{"compound": "amorphous phosphosilicate with a 1:8 phosphorus-to-silicon atom ratio (represented by Si32P4O74)", "system": "one H2O molecule, one amorphous cell, at its Si7P2O9 ring bottleneck, nearest atom 2.13 Å from the center in the gas-free matrix, minimum penetrant–matrix distance H–O 1.72 Å", "method": "r2SCAN on r2SCAN+rVV10 geometries", "remark": "not checked against measurements; the glass is a bond-switching model", "activation energy for permeation, from the gas phase to the top of the easiest path through the glass [eV]": 0.16, "overall diffusion barrier along the optimal minimum-energy path (MEP) through the glass, referenced to the lowest-energy site [eV]": 0.57}
{"compound": "gas-phase reaction CH3CH2OH + cyclo[CH2SiH2CH2SiH2] → CH3CH2OSiH2CH2SiH2CH3", "system": "second reactant: a molecular model of a carbosilane ring of two Si; surface modeled: a low-k organosilicate", "method": "r2SCAN-D4//ωB97X-D3(BJ)", "remark": "not checked against measurements", "activation enthalpy at 298 K relative to the separated reactants on the singlet surface [kJ mol⁻¹]": 95.4}
{"compound": "breakdown of CHCC(CH)CHC already adsorbed on ruthenium (10-15) into CHCCHC* and CHC*", "method": "harmonic transition-state theory on optB88-vdW//rev-vdW-DF2", "remark": "the same calculation in rev-vdW-DF2 missed its lab check on barriers", "log10(k1/s⁻¹), forward step, T = 200 °C": 9.0, "log10(k1/s⁻¹), forward step, T = 300 °C": 9.7, "log10(k1/s⁻¹), forward step, T = 400 °C": 10.3, "common logarithm of the rate constant of the back reaction in s⁻¹ per site, at 300 °C and unit coverages": 1.0}
{"compound": "gas-phase dissociative electron attachment e⁻ + InCl2(dmp) → InCl2⁻ + dmp", "system": "dmp: 3-dimethylaminopropyl", "method": "ωB97M-V//ωB97X-D3(BJ)", "remark": "not checked against measurements", "thermochemical threshold at 0 K [eV]": 0.28}
{"compound": "shorted capacitor of wurtzite Al0.67Sc0.33N (0001) on Pt(111) and under Ti-ended TiN(111)", "system": "8 cation planes thick, ordered alloy with zigzag chains of the rarer cation, fcc Pt and rock-salt TiN strained to fit the film, abrupt single-domain model", "method": "PBEsol with a finer k-mesh on r2SCAN+rVV10 geometries", "remark": "not checked against measurements; the top electrode is strained by up to 5.6%", "energy of the up-polarized state relative to the down-polarized state [J/m2]": 2.95}
{"compound": "a Ga vacancy with added H near the interface of amorphous SiO2 on amorphous InGaZnO4", "system": "2.6 Å into the amorphous InGaZnO4 from interface 1", "method": "HSE06", "remark": "one site in one model; the defect moves or rebonds away from this site; includes a wider rearrangement of the stack; not checked against measurements", "energy required to remove the H atom to a free neutral atom at fixed defect charge +2 [eV]": 5.23}
{"compound": "orthorhombic WP2", "method": "r2SCAN+rVV10//rev-vdW-DF2", "remark": "not checked against measurements", "formation energy per atom (from solid W and black phosphorus) [eV/atom]": -0.42}
{"compound": "shorted VN/KNbO3/VN ferroelectric capacitor (tetragonal P4mm film, all layers (001)-oriented)", "system": "17 cation planes thick, ending in NbO2, rock-salt VN strained to fit the film, abrupt single-domain model, planes counted from the interface that the polarization points away from", "method": "r2SCAN+rVV10", "remark": "not checked against measurements", "Bader charge averaged over the cations in cation plane 13 [e]": 2.84, "Bader charge averaged over the cations in cation plane 14 [e]": 0.83, "Bader charge averaged over the cations in cation plane 15 [e]": 2.83, "Bader charge averaged over the cations in cation plane 16 [e]": 0.83, "Bader charge averaged over the cations in cation plane 17 [e]": 2.44}
{"compound": "missing germanium atom near the interface of pseudomorphic Si0.5Ge0.5 on Si(001)", "system": "depth in Si0.5Ge0.5 = 3.5 Å relative to interface 1, first-shell neighbours 2×Ge, 2×Si", "method": "TASK", "remark": "one site in one model; the same calculation in HSE06 missed its lab check", "(-1/-2) charge transition level above the VBM of Si0.5Ge0.5 [eV]": 0.22}
{"compound": "amorphous Al2O3 surface at a coverage of 7.2 OH per nm²", "system": "intact adsorbed HfI4, adsorbate coverage of 0.90 per nm²", "method": "r2SCAN on r2SCAN+rVV10 geometries", "remark": "one small patch, and a learned potential made the glass; the surface is metastable, as it has a lower form; a bond of the surface opens", "E_vac(with adsorbate) − E_vac(without adsorbate) [eV]": 1.74}
{"compound": "wurtzite GaN co-doped with Sr (25% of cation sites) and Ge (25% of cation sites)", "system": "fully relaxed, single Ga24Sr12Ge12N48 SQS, single domain", "method": "HSE06", "remark": "not checked against measurements", "piezoelectric tensor component e33 [C m⁻²]": 0.82, "piezoelectric tensor component e31 [C m⁻²]": -0.07, "piezoelectric tensor component e15 [C m⁻²]": -0.10, "effective piezoelectric stress coefficient e31,f of a clamped film [C m⁻²]": -0.35}
{"compound": "Al2Ti", "space_group": "Cmmm", "system": "Ti vacancy, with the a axis shorter than b", "method": "PBEsol + transition-state theory with r2SCAN vibrations", "remark": "the same calculation in r2SCAN missed its lab check on diffusion in compounds", "log₁₀ of the defect's own diffusivity parallel to b (cm²/s, not multiplied by defect concentration) at 300 °C": -21.5}
{"compound": "the reaction SiH2I2* → SiHI2* + H* on Si-terminated tetragonal MoSi2(112)", "method": "optB88-vdW//rev-vdW-DF2", "remark": "not checked against measurements", "energy change of the surface reaction, each species adsorbed on its own [eV]": -1.23}
{"compound": "WH2(cyclo[CCHCHCHCH])Cp adsorbed on W(110)", "method": "rev-vdW-DF2", "remark": "this method missed its lab check", "formation energy with W(s), CH4(g) and H2(g) as reference states [eV]": 7.08}
{"compound": "amorphous In-Ga-O with In:Ga = 1:5", "system": "O atom (bonded to 3 Ga; 2.70 Å from the defect) at interstitial H (charge +1; as a hydroxyl; nearest metals Ga at 2.3 Å, Ga at 2.6 Å, Ga at 2.6 Å, Ga at 2.7 Å and Ga at 2.9 Å)", "method": "r2SCAN", "remark": "not checked against measurements; a learned potential made the glass; without the cell's charged background, about 0.2 eV higher per unit of positive charge; with the core hole its sign may differ", "ΔEB(O 1s, initial state) with respect to the pristine-film O average [eV]": -0.05, "initial-state O 1s core-level shift (CLS) from the same atom's binding energy in the pristine structure [eV]": 0.07}
{"compound": "O* on Si-terminated Mo5Si3(110) (* = surface-bound atom)", "method": "r2SCAN+rVV10//rev-vdW-DF2", "remark": "the same calculation in rev-vdW-DF2 missed its lab check", "reaction energy of formation from gaseous H2O and gaseous H2 [eV]": -1.22}
{"compound": "β-Si3N4", "system": "Vac_N, most stable geometry for each charge state", "method": "r2SCAN", "remark": "the supercell may bias an open shell's anisotropy; not checked against measurements", "strain derivative of the formation energy in charge state 0 under tensile biaxial strain in the (001) plane [meV/%]": 48, "lowest slope of formation energy vs. tensile strain among defect orientations, uniaxial stress along [100], charge 0 [meV/%]": -44, "rate of change of the formation energy with uniaxial-stress tensile strain along [100], q = 0, highest value over orientations [meV/%]": 121}
{"compound": "metal-ferroelectric-metal stack of (001)-oriented P4mm BaTiO3 and Pt(001) electrodes at zero bias", "system": "25 cation planes thick, ending in TiO2, fcc Pt strained to fit the film, abrupt single-domain model", "method": "r2SCAN+rVV10", "remark": "not checked against measurements", "minimum principal strain of the electrode matched to the film (tensile positive) [%]": 0.8, "major principal strain imposed on the electrode to fit the film (positive in tension) [%]": 0.8}
{"compound": "C2H2 adsorbed on bare anatase TiO2(101)", "system": "coverage 0.86 per nm², intact", "method": "HSE06-D3//r2SCAN+rVV10", "adsorption energy, negative when adsorption is favourable [eV]": -0.62}
{"compound": "the reaction C2* → 2 C* on Ru/Si-terminated CsCl-type RuSi(110)", "method": "optB88-vdW//rev-vdW-DF2", "remark": "the same calculation in rev-vdW-DF2 missed its lab check; the surface itself rearranges; only an estimate, as no saddle converged", "activation energy (Ea) relative to the adsorbed reactant state [eV]": 1.34}
{"compound": "H2* → 2 H* on F-precovered Ir(111) (13.6 F/nm²)", "system": "1.03 nm² surface supercell", "method": "rev-vdW-DF2", "remark": "this method missed its lab check on clean surfaces' barriers; it binds differently on the clean surface; the clean surface's value is doubtful", "change in apparent activation energy relative to the clean surface, both measured from the gas phase [eV]": -0.58}
{"compound": "gaseous Ir(hfac)(CO)2", "system": "name: dicarbonyl(hexafluoroacetylacetonato)iridium", "method": "ωB97M-V//ωB97X-D3(BJ)", "Ir 5d character of the orbital vacated on vertical ionization [%]": 78, "Ir 6s character of the orbital vacated on vertical ionization [%]": 19, "root-mean-square radius of the orbital emptied on vertical ionisation [Å]": 1.2}
{"compound": "added Al atom in a-Zr2Al2O7", "system": "EF = Eg/2 above the VBM", "method": "r2SCAN+rVV10 on r2SCAN geometries", "remark": "not checked against measurements; a learned potential made the glass", "energetically favored charge state [e]": 3}
{"compound": "Cr on W's site beside an adatom of H in free-standing monolayer 2H-WS2", "method": "r2SCAN+rVV10", "remark": "not checked against measurements", "binding energy Eb (positive if bound) for neutral defects [eV]": 1.05}
{"compound": "H-covered 3C-SiC(001)-2×1", "system": "neutral P atom on Si's site, surface cell area 1.52 nm²", "method": "r2SCAN+rVV10", "remark": "this method missed its lab check; a carrier lies partly on the slab's underside", "segregation energy to the first (top) atomic layer from the 9th (negative = energetically favored) [eV]": -0.37, "layer-9-to-layer-3 segregation energy, inter-row position, negative values favour segregation [eV]": 0.12, "energy change on moving the atom from the ninth to the third layer, beneath a dimer row [eV]": 0.08, "segregation energy from the ninth atomic layer to the top atomic layer, with that site's H gone to the gas as ½ H2 (negative if favourable) [eV]": -1.31}
{"compound": "amorphous In-Ga-Zn-O (In:Ga:Zn = 1:3:2)", "system": "O atom (of a hydroxyl; neighbours Zn at 1.91 Å (which has 5 O), In at 2.10 Å (5 O); H at 0.981 Å; 0.98 Å from the defect) at interstitial H (charge -1; as a hydroxyl; nearest metals Zn at 2.4 Å, In at 2.7 Å, Ga at 2.7 Å, Zn at 2.7 Å and In at 2.8 Å)", "method": "r2SCAN ΔSCF", "remark": "a learned potential made the glass; metals trap two of the electrons, and in HSE06 such forms are almost never as stable as charge +1; includes a lasting rearrangement of the glass; without the cell's charged background, about 0.2 eV higher per unit of positive charge", "ΔBE(O 1s) relative to the O mean in the defect-free film [eV]": 0.09}
{"compound": "amorphous-phase InGaZnO4", "system": "O atom (bonded to 1 In, 1 Ga and 2 Zn; 2.70 Å from the defect) at interstitial H (charge -1; as a hydroxyl; nearest metals Ga at 2.7 Å, In at 2.8 Å, In at 2.8 Å, Zn at 2.9 Å and In at 2.9 Å)", "method": "r2SCAN", "remark": "such values missed their lab check; a learned potential made the glass; it may ionize in a larger cell; metals trap two of the electrons, and in HSE06 such forms are almost never as stable as charge +1", "¹⁷O quadrupolar coupling constant C_Q [MHz]": -3.18, "asymmetry parameter of the nuclear quadrupole interaction": 0.56}
{"compound": "breakdown of CH2C(O)CHNC already adsorbed on copper (111) into CH2C(CH)O* and CN*", "method": "RPBE//rev-vdW-DF2", "activation energy (Ea) relative to the adsorbed reactant state [eV]": 1.15}
{"compound": "α-quartz SiO2", "space_group": "P3221", "system": "interstitial H next to interstitial H, charge 0, C2 symmetry", "method": "r2SCAN", "d(H–H) at the defect [Å]": 0.732, "total spin moment m_spin [Bohr magnetons]": 0}
{"compound": "wurtzite AlN co-doped with Be (25% of cation sites) and Ge (25% of cation sites)", "system": "fully relaxed Al24Be12Ge12N48 supercell, one special quasi-random structure", "method": "HSE06", "longitudinal bulk acoustic wave velocity along the c axis, open circuit [km/s]": 10.10}
{"compound": "NiAl (CsCl-type) Σ9[1-10](221) STGB with S on Ni sites", "system": "4.06 at/nm² of solute", "method": "r2SCAN", "remark": "a lower structure may exist; the solute changed the boundary's structure", "shortest S–Al interatomic distance [Å]": 2.35, "shortest S–Ni interatomic distance [Å]": 2.35, "Bader partial charge on the S solute [e]": -1.42, "grain boundary expansion relative to the clean boundary, measured along the boundary normal [Å]": 0.53}
{"compound": "gas-phase reaction e + SnOF2 → SnF2 + O⁺ + 2e", "method": "ωB97M-V//ωB97X-D3(BJ)", "remark": "not checked against measurements", "thermochemical threshold at 0 K [eV]": 15.59}